gas-phase ion-pair formation e⁻ + NHiPr → MeCH=NH⁺ + CH3⁻ + e⁻, parent molecule: isopropylaminyl radical
functional: CCSD(T)//ωB97X-D3(BJ)
remark: not checked against measurements
thermochemical threshold energy at 0 K: 10.10 eV

bare Al(111) slab, O atom (bonded to 3 Al of the surface; one of 2 alike) of reacted O2 (split into 2 × O (on Al)), at a coverage of 0.91/nm²
functional: PBEsol ΔSCF on r2SCAN+rVV10 geometries
remark: its lab check passed, but had no case like this; other products may be lower
core-level O 1s binding energy (from the Fermi level, calibrated to one measured line): 531.13 eV

InGaZnO4 in a low-density amorphous state at 5.53 g/cm³, O atom (bonded to 2 In and 1 Zn; 2.67 Å from the defect) at an O vacancy holding one H (charge +1; as H on metal; the missing O was bonded to 1 In and 2 Ga; nearest metals Ga at 1.8 Å, Ga at 1.8 Å, In at 2.2 Å, Zn at 3.4 Å and In at 3.4 Å)
functional: r2SCAN meta-GGA
remark: not checked against measurements; a learned potential made the glass; without the cell's charged background, about 0.2 eV higher per unit of positive charge; with the core hole its sign may differ
initial-state O 1s binding-energy shift (relative to its element's mean in the defect-free film): 0.34 eV
initial-state O 1s binding-energy shift (relative to the same atom without the defect): 0.41 eV

monoclinic HfO2 [P21/c], S on O's site, on the O site with 3 Hf neighbours at a mean 2.08 Å, net spin 1 μB at charge +5 and 0 μB at charge +4
functional: HISS
remark: it has rearranged away from the named sites; one charge is never the lowest (negative U); the same atoms are lower as another defect; an unsure charge correction; the host itself traps this carrier about as well; this method missed its lab check
transition level above valence band (+5/+4): 0.71 eV
transition level below conduction band (+5/+4): 5.87 eV

(101) face of alpha-cristobalite SiO2 carrying 4.9 hydroxyls per square nanometre as single silanols, O atom (in C4H10AlO4; bonded to C and O) of the adsorbed product of the step O-AlMe(OiPr)* + O3 → O-AlMe(OCMe2-OOOH)* (earlier: AlMe2(OiPr) monomer binds at O-H and loses Me as CH4), at a coverage of 0.61/nm²
functional: PBEsol ΔSCF on r2SCAN+rVV10 geometries
remark: not checked against measurements; the product may have lower forms
core-level O 1s binding-energy shift (relative to O bonded to O in gaseous O3): -3.07 eV

H2O(ads) → OH(ads) + H(ads) on Ru(10-15) at an O precoverage of 13.3 nm⁻², in-plane cell area 1.35 nm²
functional: harmonic transition-state theory on rev-vdW-DF2
remark: this method missed its lab check on clean surfaces' barriers; the barrier may be too high, as the path starts above the reactants' lowest state; the layer rearranges into a higher form than its reference, and a lower one may exist; the search may have missed a lower arrangement of the layer
log10 of the reaction probability per collision from the gas (300 °C, if the layer doesn't block it): -13.6

a-GaZnO (Ga:Zn = 1:1), O atom (bonded to 1 Ga and 3 Zn; to 1 Ga and 2 Zn without the defect; 3.02 Å from the defect) at an O vacancy (charge 0; the missing O was bonded to 3 Ga; nearest metals Ga at 1.5 Å, Ga at 1.7 Å, Ga at 2.7 Å, Zn at 3.1 Å and Zn at 3.2 Å)
functional: HSE06 on r2SCAN geometries
remark: such values missed their lab check; a learned potential made the glass
quadrupole coupling C_Q of ¹⁷O: -2.67 MHz

3-hexyne adsorbed on bare Mo(110), coverage 0.89 per nm², intact
functional: r2SCAN+rVV10 in VASP
remark: this method missed its lab check
adsorption energy (negative if bound): -4.53 eV

adsorbate-free Ag(111) surface, ordered monolayer of the carboxylic acid C9H18O2 (R-COOH → RCOO* + ½ H2, R = octyl), packing density 3.97 molecules/nm², 2 per supercell
functional: rev-vdW-DF2
remark: this kind of calculation missed its lab check; such tilts were far too large
mean tilt of the tails from the surface normal: 46 degrees

W(110) (clean surface), pyridine adsorbed, A = 1.13 nm² per cell
functional: r2SCAN+rVV10
shortest distance from the molecule's N to the surface's W: 2.08 Å
shortest distance from the molecule's C to the surface's W: 2.19 Å
elongation of the molecule's most stretched N-C bond on adsorption: 6 %
net Bader charge of the adsorbed molecule: -1.25 e

interstitial oxygen in amorphous indium zinc oxide (In:Zn = 5:1), site that forms a peroxide in charge state 0, with O–In bond lengths of 2.12 and 2.19 Å for one O and 2.18 and 2.42 Å for the other, E_F at the CBM, referenced to ½O2
functional: DD-PBE0
remark: a learned potential made the glass; not checked against measurements, and a related check on crystals missed; one site in one model
formation energy (charge 0): 0.74 eV
formation energy (charge -2): -0.29 eV

180° domain wall on the (010) plane of Pca2_1 Hf0.5Zr0.5O2, with the tetragonal pattern kept and the polar layers shifted by half a cell, cations ordered in planes that alternate along c, at -3% biaxial strain across the polar axis
functional: LDA on r2SCAN+rVV10 geometries
remark: not checked against measurements
wall energy: 367.6 mJ/m²
barrier for the whole wall to move one step (with oxygen staying in its cation tetrahedron): 23.7 mJ/m²

Si (Fd-3m) with Pb on 3.12% of the Si sites (1.5×10²¹ cm⁻³), periodic array of neutral dopants, at the undoped r2SCAN lattice, no spin-orbit coupling
functional: HSE06 on r2SCAN geometries
remark: not checked against measurements
band velocity relative to the undoped band's (corrected for the array's band folding, conduction band, at the level that one electron per dopant would reach): 1.01
spectral weight kept by the unfolded band (conduction band, at the level that one electron per dopant would reach): 96 %
share of the band on Pb (conduction band, at the level that one electron per dopant would reach): 5.0 %
share of the band on the replaced atom before doping (conduction band, at the level that one electron per dopant would reach): 3.1 %

gas-phase conversion of Ir(CH2CHCH2)(CO)3 to IrCl(CO)3 via protonolysis by HCl with release of CH3CHCH2
functional: transition-state theory with Eckart tunneling on CCSD(T)//ωB97X-D3(BJ)
remark: the same calculation in ωB97M-V missed its lab check on rates; part of the path wasn't followed, so the barrier may be higher; its basis overbinds saddles with such heavy atoms, so the barrier is probably too low
log10 of the rate constant in cm³ molecule⁻¹ s⁻¹ (100 °C, high-pressure limit): -21.6
log10 of the rate constant in cm³ molecule⁻¹ s⁻¹ (200 °C, high-pressure limit): -19.8
log10 of the rate constant in cm³ molecule⁻¹ s⁻¹ (300 °C, high-pressure limit): -18.6
log10 of the rate constant in cm³ molecule⁻¹ s⁻¹ (400 °C, high-pressure limit): -17.8

Ge(100)-(2×1):H with one H per dimer atom, etch step (*Ge)GeF3 + HF(g) + H2O(g) → *GeH + GeF4(g) + H2O(g) (HF breaking the last Ge-Ge back bond, with H2O as the proton's relay; once the site has reacted with 2 HF), simulation cell of 1.28 nm²
functional: r2SCAN+rVV10
change in the cell's outward dipole (at the transition state, from the surface before the step): 0.24 e Å
Hirshfeld charge of the reacting F atom (at the transition state): -0.21 e
Hirshfeld charge of the reacting O atom (at the transition state): -0.14 e

Zr-doped rutile TiO2 (1 Zr replacing Ti in 8 formula units), (110)-oriented film, in-plane lattice fixed to that of SnO2, space group Cm (No. 8), axes as in undistorted rutile, chosen so that a ≤ b
functional: DFT-LDA
remark: the same calculation in r2SCAN+rVV10 missed its lab check; functionals give different space groups; for one orientation of the dopants; the cell is polar, so this may be a frozen ferroelectric's response; r2SCAN+rVV10 missed a lab check of how strain shifts anatase's soft mode; undoped rutile TiO2 comes out much too soft
soft-mode frequency along a: 42 cm-1
soft-mode frequency along b: 42 cm-1
soft-mode frequency along c: 77 cm-1
soft-mode share of the ionic permittivity along a: 0.18
soft-mode share of the ionic permittivity along b: 0.18
soft-mode share of the ionic permittivity along c: 0.12

4H-silicon carbide, Cl–vacancy complex (Cl_C–V_Si), 4H polytype, charge 0, spin 1/2, on the hexagonal site of C and the quasi-cubic site of Si, about C1 symmetry, nucleus: Si with 4 C at 1.84 to 1.90 Å, 1.84 Å from the atom with the most spin, the lower in isotropic coupling's size of 2 such
functional: HSE06 hybrid DFT
remark: the isotropic part lacks core polarization
isotropic ²⁹Si hyperfine coupling a: 28.8 MHz
axial ²⁹Si hyperfine coupling b (A∥ = a + 2b): -1.25 MHz

O vacancy decorated with 2 H atoms near the amorphous Al2O3/amorphous InGa3Zn2O8 interface, 0.8 Å from interface 2 on the amorphous InGa3Zn2O8 side
functional: HSE06 hybrid DFT
remark: one site in one model; the passivant doesn't stay bonded at the defect
net spin moment (charge state +4): 0.00 μB

In3AlAs4 [P-43m], B on As's site, an ordered alloy, with the pure elements as reservoirs
functional: rev-vdW-DF2 with HSE06 band edges
remark: not checked against measurements
formation energy with Fermi level in mid gap: 2.93 eV
most stable charge with Fermi level in mid gap: -2 e

interstitial oxygen in amorphous indium zinc oxide (In:Zn = 1:2), at a site where it rests at charge 0 as a peroxide ion, with O bonded to Zn at 1.97 Å, In at 2.09 Å, and O bonded to Zn at 2.06 Å, Zn at 2.12 Å, Zn at 2.18 Å, Fermi level at the conduction band minimum, against ½O2
functional: DD-PBE0
remark: a learned potential made the glass; not checked against measurements, and a related check on crystals missed; one site in one model
formation energy (charge 0): 0.74 eV
formation energy (charge -2): -0.71 eV

RuAl (ruthenium aluminide) [Pm-3m], free-standing [100] NW (diameter 1.84 nm), 60-atom Al30Ru30 repeat unit
functional: r2SCAN meta-GGA
remark: magnetic here, unlike the bulk, perhaps spuriously
mean change in bond length on relaxing from the ideal cut: -0.8 %
largest distance between nuclei across the wire: 17.8 Å

SiCl3_ad → SiCl2_ad + Cl_ad on TiSi2(021) (C49 phase, Si termination, axes b > c > a)
functional: harmonic transition-state theory on rev-vdW-DF2
remark: this method missed its lab check on barriers
log10 of the forward rate constant in s⁻¹ (200 °C): 8.8
log10 of the forward rate constant in s⁻¹ (300 °C): 9.5
log10 of the forward rate constant in s⁻¹ (400 °C): 9.9
log10 of the backward rate constant in s⁻¹ (300 °C, per site at unit coverages): 4.3

amorphous phase of In-Ga-Zn-O with 2:2:1 cation stoichiometry, In atom (bonded to 4 O; 3.69 Å from the defect) at interstitial H (charge -1; as H on metal; nearest metals In at 1.9 Å, In at 1.9 Å, Zn at 3.0 Å, Ga at 3.3 Å and In at 3.4 Å)
functional: r2SCAN meta-GGA
remark: such values missed their lab check, which had only other elements; a learned potential made the glass; usually not the lowest form at this charge
quadrupole coupling C_Q of ¹¹⁵In: -286 MHz
field-gradient asymmetry η: 0.83

H-Si(110) surface with each top Si atom singly terminated, etch step (*Si)(*SiH)2SiH + HCl(g) → (*Si)(*SiH)2SiCl + H2(g) (HCl replacing H), simulation cell of 1.25 nm²
functional: HSE06-D3(BJ)//r2SCAN+rVV10
remark: its k-points omit Γ, so the gap may be too wide
calculated gap of the thin slab with its surface states (before the step): 2.51 eV
highest occupied level of the slab (before the step, relative to vacuum): -5.54 eV
lowest unoccupied level of the slab (before the step, relative to vacuum): -3.03 eV
calculated gap of the thin slab with its surface states (at the transition state): 2.42 eV
calculated gap of the thin slab with its surface states (after the step, with any gaseous product gone): 2.52 eV
highest occupied level of the slab (after the step, with any gaseous product gone, relative to vacuum): -5.71 eV